Compound & Space group & System & Theory & Remark & Result \\
\hline
orthorhombic Pd1 Pt1 Sn8 & C222 & (100) facet, slab thickness = 12.9 Å & GGA-PBEsol & - & E$_{surf}$ 0.91 J m⁻² \\
Mn2IrPt & C2/m & (001) surface, 4.3 Å film & PET-OMat-S (machine-learned potential) & not the ground state & E$_{surf}$ 1.70 J m⁻² \\
monoclinic AlPO$_{4}$ (aluminum orthophosphate) & P2$_{1}$ & (001) facet, slab thickness = 4.5 Å & PBE+D3 & - & ionization energy 8.24 eV \\
orthorhombic B2 Co2 Fe1 Ni1 & Fmm2 & (110) facet, slab thickness = 7.2 Å & GGA-PBEsol & - & magnetization M 0.79 μB per atom \\
tetragonal Co3 Pd2 & I4/mmm & - & MEAM (force field) & - & C44 148.4 GPa; ν$_{H}$ 0.272; polycrystalline P-wave velocity 6.551 km/s; isotropic aggregate V$_{S}$ 3.664 km/s; Debye temperature from elastic wave velocities 522.6 K \\
cubic Co1 Mo1 Si1 & F$\bar{4}$3m & (110) facet, slab thickness = 7.8 Å & r²SCAN & doubtful: it includes the strain energy of another functional's geometry & E$_{surf}$ 2.04 J m⁻² \\
CdAl7 & P2/m & - & GGA-PBE & - & lattice parameter along the a axis 4.964 angstrom; lattice parameter b 2.907 angstrom; lattice parameter c 9.895 angstrom; conventional-cell β 102.1 deg \\
calcite-type AlBO3 & R-3c & Ge substituting for B, 1 in 8 & SCAN & doubtful: it includes the strain energy of another functional's geometry & substitutional energy 6.48 eV \\
monoclinic ordered WS$_{1.5}$Se$_{0.5}$ & Cm & - & rev-vdW-DF2 & - & average volume per atom 18.7 Å^3/atom \\
hexagonal Mo1 Nb1 S4 & P$\bar{6}$m2 & Sc$_{\mathrm{Nb}}$, substitution level 1/4 & PBE+D3(BJ) & - & substitutional energy 0.06 eV \\
monoclinic Ge2 O8 Si1 Sn1 & C2/m & Ga$_{\mathrm{Sn}}$, substitution level 1/4 & LDA & doubtful: it includes the strain energy of another functional's geometry & substitutional energy 0.19 eV \\
rhombohedral As3 Ga2 In3 P2 & R3m & - & PET-OMat-S (machine-learned potential) & - & wavenumber of the lowest-lying optical phonon at the Brillouin zone centre (negative if imaginary) 33.92 cm^-1 \\
Cd2Sn2Hg4Te7S & I4/mmm & - & GGA-PBE & - & average volume per atom 29.4 Å^3/atom \\
Ti2CuAl & P4/mmm & - & GGA-PBEsol & - & lattice parameter along the a axis 2.782 angstrom; lattice parameter c 15.24 angstrom \\
hcp Hf & P63/mmc & (10-10) surface, 8.2 Å film & GGA-PBE & doubtful: it includes the strain energy of another functional's geometry & E$_{surf}$ 1.85 J m⁻² \\
Cd3Se2Te & P63mc & (10-10) surface, 11.4 Å film & r²SCAN & - & E$_{surf}$ 0.26 J m⁻² \\
tetragonal Ge2 Hf1 O8 Zr1 & I$\bar{4}$ & N$_{\mathrm{O}}$ (site 2 of 2), substitution level 1/16 & GGA-PBE & - & net μ$_{spin}$ per cell 1 Bohr magnetons; maximum local spin moment 0.517 Bohr magnetons \\
rhombohedral ordered ZnS$_{0.5}$Se$_{0.5}$ & R3m & (11$\bar{2}$0) facet, slab thickness = 7.8 Å & PBE0@PBE & - & calculated minimum direct band gap 3.978 eV \\
monoclinic La2 O6 Sc1 Y1 & Cm & - & MACE-MPA-0+D3(BJ) (machine-learned potential) & - & maximum phonon frequency at Γ (simulation cell) 549.5 cm^-1 \\
double perovskite Ba$_{2}$CaMoO$_{6}$ & - & (110) facet, slab thickness = 6.0 Å & GGA-PBE & - & ⟨d$_{NN}$⟩ 2.108 angstrom; distance between the top and bottom atomic planes of the slab 5.140 angstrom; minimum nearest-neighbour distance 1.791 angstrom \\
monoclinic C2 Hf5 N6 Zr3 & Pm & - & r²SCAN & - & mean bond length at the Hf site for 6-fold coordination 2.277 angstrom; mean bond length at the Zr site for 6-fold coordination 2.304 angstrom \\
TiVO4 & I-4m2 & (100) surface, 7.5 Å film & GGA-PBEsol & - & E$_{vac}$ − E$_{F}$ 4.59 eV \\
cubic Ag2O & Pn-3m & (111) surface, 10.9 Å film & HSE06 & - & CBM depth below vacuum 4.30 eV \\
monoclinic Co4 Si4 Ti1 V2 Zr1 & Pm & - & MACE-MPA-0 (machine-learned potential) & - & bulk modulus 190 GPa \\